With PBEsol, we obtain for the (11-20) surface of alpha-GaLiO2 [No. 166] (4.4 Å slab) an electron affinity χ of 3.49 eV. Calculations on the (010) surface of TaW2 [Fmmm] (9.2 Å film) with PBE yield an average nearest-neighbor distance ⟨d_NN⟩ of 2.742 Å, a distance between the top and bottom atomic planes of the slab of 6.976 Å and a smallest interatomic separation of 2.706 Å. With SevenNet-0 (machine-learned potential), we obtain for Mg3Zn2O5 [C2/m] a Hill-averaged shear modulus G_H of 77.82 GPa and an E_VRH of 200.1 GPa. Calculations on Ge substituting for As (next to 6 Te) in As2Te3 [C2/m] (1 in 12) with LDA (remark: doubtful: it includes the strain energy of another functional's geometry) yield a ΔE_sub of 0.01 eV. With PBEsol, we obtain for a film with its surfaces parallel to the (001) planes of titanium silicide TiSi2 (~7 Å thick) a work function φ of 4.49 eV. Calculations on a sheet of HfNb3S8 with PBE (remark: doubtful: the cell and its end members may not have kept one structure) yield an E_mix (reference: HfS2 and NbS2 sheets of the same type) of 34.15 meV/atom. Calculations on AlBP2 [Pm] with LDA yield a computed widest band gap in the vicinity of the Fermi level of 0.541 eV and a computed ε(lowest unoccupied) − ε(highest occupied) of 0.541 eV. With HSE06+D3(BJ), we obtain for the (11-20) surface of InGaPSb [R3m] (6.4 Å film) an electron affinity χ of 4.43 eV. With PBE+D3(BJ), we obtain for the Br_S defect (site 3 of 3) in trigonal NbS3SeW [No. 156] (x_Br = 8.33%) a DOS near E_F (about ±0.4 eV) of 0.314 states/eV per atom. With r²SCAN, we obtain for triclinic cadmium mercury telluride CdHg5Te6 [No. 1] a lattice constant a of 4.607 Å, a cell parameter along the b axis of 8.134 Å and a lattice constant c of 11.23 Å. Calculations on the Ga_Ge defect (site 1 of 6) in triclinic Ge6Si [No. 2] (1 out of 24) with PBE yield a lattice constant a of 4.022 Å, a cell parameter along the b axis of 9.073 Å, a lattice constant c of 9.890 Å, an avg. dopant–NN distance (4 neighbors) of 2.460 Å and an atomic volume change ΔΩ/Ω_0 of 0.064 %. Calculations on the Sb_Hf defect (next to 6 Se) in hexagonal HfSeTe [No. 187] (-0.5% equibiaxial strain parallel to (0001), Sb doping level 25%) with rev-vdW-DF2 yield a lattice constant a of 3.724 Å, a lattice constant c of 13.55 Å, an avg. dopant–NN distance (6 neighbors) of 2.841 Å and an atomic volume change ΔΩ/Ω_0 of 0.023 %. Calculations on LuThAl6 [P-6m2] with r2SCAN+SOC yield a volume of 20.0 Å^3/atom. Calculations on the As_Se defect in trigonal Cd2SSe [No. 156] (-2.4% equibiaxial strain parallel to (0001), As doping level 25%) with PBE yield a lattice constant a of 4.188 Å, a lattice constant c of 7.197 Å, an avg. dopant–NN distance (4 neighbors) of 2.615 Å and an atomic volume change ΔΩ/Ω_0 of 0.654 %. Calculations on monoclinic lithium tantalum niobium nitride Li2TaNbN4 [No. 12] with WC (remark: doubtful: it includes the strain energy of another functional's geometry) yield a formation energy from the elements of -1.32 eV per atom. With PBEsol, we obtain for monoclinic sodium zinc tin oxide Na2ZnSnO4 [No. 12] a lattice constant a of 10.91 Å, a cell parameter along the b axis of 3.136 Å, a lattice constant c of 5.423 Å, a volumetric mass density of 5.338 g/cc, an average nearest-neighbor distance ⟨d_NN⟩ of 2.162 Å and a cell angle beta (conventional cell) of 99.72 °.